Calculated properties

When the reaction Si-O + HF → Si-F + H-O of one molecule with one Si-O bond in organosilicate glass (SiCOH) with one methyl group to three Si (modelled as Si30C10O55H30) (at one 1.64 Å bond picked for a low transition state, with the attacked Si bonded to 3 O and 1 C, and the leaving O to 2 Si at an angle of 124° to the bond) is calculated with PBE0-D3(BJ) on r²SCAN+rVV10 geometries (remark: not checked against measurements; the glass is a bond-switching model), the initial-state energy (molecule next to the bond) referenced to the free gas and the bare glass is -0.35 eV. We ran r²SCAN on r²SCAN+rVV10 geometries on the reaction Si-C + HBr → Si-Br + H-C of one molecule with one Si-C bond in amorphous Si<sub>36</sub>N<sub>22</sub>C<sub>28</sub>H<sub>54</sub> (SiCN:H, [H] = 39 at.%) (one bond chosen as representative, 1.87 Å long, coordination 1 N + 3 C at the attacked Si and 2 H + 2 Si at the leaving C, angles to the bond at that C 105°, 113°, 117°) (remark: not checked against measurements; the glass is a bond-switching model) and found that its initial-state energy (molecule next to the bond) referenced to the free gas and the bare glass is -0.18 eV. When the reaction Si-CH3 + HF → Si-F + CH4 of one molecule with one Si-CH3 bond in a-SiC:H with 42 at.% H (modeled as Si<sub>40</sub>C<sub>44</sub>H<sub>60</sub>) (at one 1.88 Å bond picked for a low transition state, with the attacked Si bonded to 2 C and 2 Si, and the leaving C to 3 H and 1 Si at angles of 108°, 109° and 114° to the bond) is calculated with r²SCAN+rVV10 (remark: not checked against measurements; the glass is a bond-switching model), the initial-state energy (molecule next to the bond) referenced to the free gas and the bare glass is -0.23 eV. When the reaction Si-CH3 + H2 → Si-H + CH4 of one molecule with one Si-CH3 bond in low-k organosilicate glass (SiCOH) with a 1:1 CH3:Si ratio (Si<sub>22</sub>C<sub>22</sub>O<sub>33</sub>H<sub>66</sub> supercell) (scission of one 1.85 Å bond chosen for its low-lying transition state, with 2 O and 2 C around the attacked silicon and 3 H and 1 Si around the leaving carbon, whose other bonds lie 111°, 111° and 113° from it) is calculated with PBE0-D3(BJ) on r²SCAN+rVV10 geometries (remark: not checked against measurements; the glass is a bond-switching model), the initial-state energy (molecule next to the bond) referenced to the free gas and the bare glass is -0.10 eV. We ran rev-vdW-DF2 on r²SCAN+rVV10 geometries on the reaction Si-N + H2 → Si-H + H-N of one molecule with one Si-N bond in amorphous hydrogenated silicon nitride (SiN:H) with 20 atomic percent hydrogen (simulation cell Si<sub>44</sub>N<sub>62</sub>H<sub>26</sub>) (attack on the Si of an SiN4 unit at one 1.75 Å bond chosen for a low saddle point, leaving N shared by 3 Si at 116° and 133° to that bond) (remark: not checked against measurements; the glass is a bond-switching model) and found that its initial-state energy (molecule next to the bond) referenced to the free gas and the bare glass is 0.09 eV. When the reaction P=O + NH3 → P(NH2)-OH of one molecule with one P=O bond in phosphorus-doped oxide (PSG) with 1 P per 8 Si (Si<sub>32</sub>P<sub>4</sub>O<sub>74</sub> cell) (one typical 1.46 Å bond, attacked P center with r_P–O = 1.46/1.55/1.57/1.58 Å, O of P=O coordinated by 1 P) is calculated with r²SCAN on r²SCAN+rVV10 geometries (remark: not checked against measurements; the glass is a bond-switching model; other bonds change too), the initial-state energy (molecule next to the bond) referenced to the free gas and the bare glass is 0.12 eV. When the reaction Si-OH + NH3 → Si-NH2 + H2O of one molecule with one Si-OH bond in amorphous SiO<sub>2</sub> containing one OH for every six silicon atoms (simulated as Si<sub>36</sub>O<sub>75</sub>H<sub>6</sub>) (local geometry of one site picked for a low-energy final state: 1.62 Å bond from the attacked Si (4 O ligands) to the leaving O (bound to 1 H and 1 Si, 114° apart)) is calculated with PBE0-D3(BJ) on r²SCAN+rVV10 geometries (remark: not checked against measurements; the glass is a bond-switching model; other bonds change too), the initial-state energy (molecule next to the bond) referenced to the free gas and the bare glass is -0.53 eV. When the reaction Si-N + HBr → Si-Br + H-N of one molecule with one Si-N bond in a-Si<sub>2</sub>N<sub>2</sub>O (one site chosen for a low TS energy: bond length 1.72 Å, Si under attack bound to 1 O and 3 N, departing N bound to 3 Si at 87° and 122° from the bond) is calculated with r²SCAN on r²SCAN+rVV10 geometries (remark: not checked against measurements; a learned potential made the glass), the initial-state energy (molecule next to the bond) referenced to the free gas and the bare glass is 0.86 eV. We ran PBE0-D3(BJ) on r²SCAN+rVV10 geometries on the reaction Si-O + H2 → Si-H + H-O of one molecule with one Si-O bond in BPSG oxide with atomic ratios B/Si = 3/14 and P/Si = 2/14 (simulation cell Si<sub>28</sub>B<sub>6</sub>P<sub>4</sub>O<sub>75</sub>) (site selected as typical, Si–O distance 1.62 Å, first shell of 4 O for the attacked Si and 2 Si for the leaving O, Si–O–Si = 143°) (remark: not checked against measurements; the glass is a bond-switching model) and found that its initial-state energy (molecule next to the bond) referenced to the free gas and the bare glass is -0.01 eV. When the reaction Si-N + HF → Si-F + H-N of one molecule with one Si-N bond in amorphous Si4O5N2 (at one 1.62 Å bond picked for a low transition state, with the attacked Si bonded to 3 N and 1 O, and the leaving N to 2 Si at an angle of 142° to the bond) is calculated with PBE0-D3(BJ) on r²SCAN+rVV10 geometries (remark: not checked against measurements; a learned potential made the glass), the initial-state energy (molecule next to the bond) referenced to the free gas and the bare glass is -0.48 eV. When the reaction Si-CH3 + NH3 → Si-NH2 + CH4 of one molecule with one Si-CH3 bond in organosilicate glass (SiCOH) with two methyl groups to three Si (modelled as Si27C18O45H54) (at one 1.84 Å bond picked as typical, with the attacked Si bonded to 3 O and 1 C, and the leaving C to 3 H and 1 Si at angles of 109°, 111° and 113° to the bond) is calculated with rev-vdW-DF2 on r²SCAN+rVV10 geometries (remark: not checked against measurements; the glass is a bond-switching model), the initial-state energy (molecule next to the bond) referenced to the free gas and the bare glass is -0.27 eV. We ran PBE0-D3(BJ) on r²SCAN+rVV10 geometries on the reaction Si-C + H2 → Si-H + H-C of one molecule with one Si-C bond in hydrogen-free silicon oxycarbide glass with 9 atomic percent carbon (simulated as Si<sub>42</sub>C<sub>10</sub>O<sub>64</sub>) (single typical site, bond length 1.89 Å, target Si coordination: 3 O and 1 C, leaving C coordination: 4 Si, angles to the bond at C: 107°, 114°, 117°) (remark: not checked against measurements; the glass is a bond-switching model) and found that its initial-state energy (molecule next to the bond) referenced to the free gas and the bare glass is -0.15 eV. When the reaction B-N + H2O → B-OH + H-N of one molecule with one B-N bond in amorphous SiBCN with 8 at.% H (Si<sub>28</sub>B<sub>24</sub>N<sub>54</sub>C<sub>8</sub>H<sub>10</sub> model) (at one representative 1.49 Å bond, attacked B coordinated to 2 N and 1 C, leaving N coordinated to 1 B and 2 Si at 104° and 129° to that bond) is calculated with r²SCAN on r²SCAN+rVV10 geometries (remark: not checked against measurements; the glass is a bond-switching model; this glass's gap and easiest reactions may be those of defects), the initial-state energy (molecule next to the bond) referenced to the free gas and the bare glass is -0.53 eV. We ran r²SCAN+rVV10 on the reaction Hf-O + H2O → Hf-OH + H-O of one molecule with one Hf-O bond in amorphous HfO2 (at one 2.08 Å bond picked for a low transition state, with the attacked Hf bonded to 6 O, and the leaving O to 3 Hf at angles of 106° and 147° to the bond) (remark: not checked against measurements; a learned potential made the glass; other bonds change too; the search is unsure in glasses with a metal) and found that its initial-state energy (molecule next to the bond) referenced to the free gas and the bare glass is -1.34 eV. We ran PBE0-D3(BJ) on r²SCAN+rVV10 geometries on the reaction Si-O + NH3 → Si-NH2 + H-O of one molecule with one Si-O bond in bond-switching model of amorphous SiO<sub>2</sub> at normal density (site selected as typical, Si–O distance 1.61 Å, first shell of 4 O for the attacked Si and 2 Si for the leaving O, Si–O–Si = 132°) (remark: not checked against measurements; the glass is a bond-switching model) and found that its initial-state energy (molecule next to the bond) referenced to the free gas and the bare glass is -0.24 eV. When the reaction Si-O + HF → Si-F + H-O of one molecule with one Si-O bond in amorphous SiOCN with 11% H (modelled as Si40O40N18C10H14) (at one 1.63 Å bond picked as typical, with the attacked Si bonded to 2 O, 1 N and 1 C, and the leaving O to 2 Si at an angle of 126° to the bond) is calculated with rev-vdW-DF2 on r²SCAN+rVV10 geometries (remark: not checked against measurements; the glass is a bond-switching model), the initial-state energy (molecule next to the bond) referenced to the free gas and the bare glass is -0.72 eV.